Computed values

* InAgGeTe2S2 (space group C2, No. 5): MS-B86bl V/N 30.3 Å³/atom
* PbRa2BaF8 (space group P4/mmm, No. 123): TASK average electron effective mass 1.47 mₑ
* Cu6SnWSe4S4 (space group Imm2), +0.8% biaxial strain in the (010) plane: PET-OMat-S (machine-learned potential) (remark: without LO-TO splitting) highest Γ-point phonon frequency 406 cm^-1
* AlGa7Sb8 (space group R3m, No. 160): DFT (r2SCAN) lowest ω_opt(Γ) (< 0 if imaginary) 24.79 cm^-1, mean κ_lat (T = 300 K) 31.72 W/(m K), κ_lat ⊥ c at room temperature 34.14 W/(m K), lattice thermal conductivity in the c direction at room temperature 26.87 W/(m K), average lattice thermal conductivity of the isotopically pure crystal at room temperature 32.42 W/(m K)
* Fe4AsP (space group Imma, No. 74): rev-vdW-DF2 (remark: not the ground state) net magnetization 0.92 μB/atom
* cubic cadmium selenide (space group F-43m, No. 216), -3% [110] uniaxial strain: hybrid DFT (HSE06) lowest ω_opt(Γ) (< 0 if imaginary) 163.1 cm^-1
* Al3P2As (space group I-4m2), +1.5% biaxial strain in the (001) plane, other dimensions held: GFN1-xTB (tight binding) (remark: without LO-TO splitting) highest Γ-point phonon frequency 388 cm^-1
* Ga2Pd (space group Fm-3m, No. 225): hybrid DFT (HSE06) calculated band gap 0.00 eV
* YInSe3 (space group Pnma): DFT (PBEsol) mh* (harmonic average over directions) 0.355 mₑ
* PbAuAs (space group P3m1, No. 156): DFT (r2SCAN) theoretical density 10.84 g/cm3, nearest-neighbor distance averaged over all atoms 2.733 Å, lattice constant a 4.370 Å, lattice parameter c 4.439 Å, mean Pb-site bond distance (CN = 6) 3.215 Å
* VWS3Se (space group P3m1, No. 156): r2SCAN+rVV10 V/N 18.5 Å³/atom
* Cu3AgNi (space group Imm2, No. 44), ε_biax = -1.5% in the (001) plane: EAM (force field) V/N 13.1 Å³/atom
* GaLaY2N (space group P4/mmm, No. 123): PET-MAD-S 1.6 (machine-learned potential) formation energy from the elements -1.07 eV per atom
* FeSbO4 (space group Cmmm): hybrid DFT (HSE06) calculated band gap 2.40 eV
* Ru3Nb2Al (space group P4/mmm, No. 123): PET-OMat-S (machine-learned potential) V/N 15.3 Å³/atom
* Be2Cd2STe3 (space group Pmm2): HISS calculated minimum direct energy gap 2.273 eV, mh* (harmonic average over directions) 0.335 mₑ, G_Hill 25.23 GPa, Hill Young's modulus EH 65.96 GPa, Poisson's ratio (Voigt–Reuss–Hill average) 0.307, aggregate compressional wave velocity VP 4.131 km s⁻¹